{"formula": "FeCoPdNi", "sg": "P2/m", "case": "+1% biaxial strain in the (001) plane", "xc": "AM05", "DOS near E_F (about ±0.2 eV) [states/eV per atom]": 0.977, "mean carrier speed at the Fermi energy [10⁵ m/s]": 3.056, "degree of spin polarisation around E_F [%]": -69.50, "largest local spin magnetic moment μ_spin [μ_B]": 2.831}
{"formula": "Ga3Au4La", "sg": "P4/mmm, No. 123", "xc": "TM", "remark": "doubtful: the cell isn't fully relaxed", "DOS near E_F (about ±0.2 eV) [states/eV per atom]": 0.503}
{"formula": "NaFe2BiO6", "sg": "R3", "case": "spins ferromagnetic", "xc": "LDA", "DOS near E_F (about ±0.2 eV) [states/eV per atom]": 0.399, "degree of spin polarisation around E_F [%]": -14.90, "largest local spin magnetic moment μ_spin [μ_B]": 2.894}
{"formula": "1T-NbSe2", "sg": "P-3m1", "xc": "HSE06+D3(BJ)", "DOS near E_F (about ±0.2 eV) [states/eV per atom]": 0.418, "mean carrier speed at the Fermi energy [10⁵ m/s]": 6.533, "G_H [GPa]": 48.49, "VRH Young's modulus [GPa]": 114.9, "second-order elastic constant C11 [GPa]": 175.3, "second-order elastic constant C12 [GPa]": 29.41}
{"formula": "RhZn7", "sg": "Fm-3m", "case": "on the lattice of RhPd7", "xc": "HSE06", "remark": "doubtful", "DOS near E_F (about ±0.2 eV) [states/eV per atom]": 0.294}
{"formula": "Pd2Si", "sg": "P-62m", "case": "+2% biaxial strain in the (10-10) plane, other dimensions held", "xc": "HSE06", "DOS near E_F (about ±0.2 eV) [states/eV per atom]": 0.171, "strain energy E_s [meV atom⁻¹]": 13.24, "⟨σ_∥⟩ (tension positive) [GPa]": 7.096}
{"formula": "ZnRuY2C", "sg": "P4/mmm, No. 123", "case": "-2% equibiaxial strain in (100)", "xc": "r²SCAN", "DOS near E_F (about ±0.2 eV) [states/eV per atom]": 0.272, "strain energy E_s [meV atom⁻¹]": 17.43, "⟨σ_∥⟩ (tension positive) [GPa]": -7.685}
{"formula": "PdSr3Ba", "sg": "I4mm, No. 107", "xc": "r2SCAN+SOC", "DOS near E_F (about ±0.2 eV) [states/eV per atom]": 0.663}
{"formula": "Ag5ZrLu4", "sg": "P4/mmm, No. 123", "xc": "r2SCAN+SOC", "DOS near E_F (about ±0.2 eV) [states/eV per atom]": 0.756}
{"formula": "Al3RhMg2", "sg": "R-3m, No. 166", "xc": "PBEsol", "DOS near E_F (about ±0.2 eV) [states/eV per atom]": 0.331, "G_H [GPa]": 61.44, "VRH Young's modulus [GPa]": 152.3, "second-order elastic constant C11 [GPa]": 163.9, "second-order elastic constant C12 [GPa]": 54.97, "second-order elastic constant C13 [GPa]": 55.70}
{"formula": "Sb2InSn", "sg": "P4/mmm", "xc": "r2SCAN+D3(BJ)", "remark": "doubtful: the k-mesh, or the interpolation on it, may be too coarse", "DOS near E_F (about ±0.2 eV) [states/eV per atom]": 0.491, "mean carrier speed at the Fermi energy [10⁵ m/s]": 8.533}
{"formula": "Tm2O2Te", "sg": "P-3m1, No. 164", "xc": "SCAN+rVV10", "DOS near E_F (about ±0.2 eV) [states/eV per atom]": 1.022, "degree of spin polarisation around E_F [%]": -87.69, "largest local spin magnetic moment μ_spin [μ_B]": 1.774}